First-principles data

Ta2ZrC3 (P2/m) was studied in r²SCAN, where its theoretical bandgap energy equals 0.00 eV.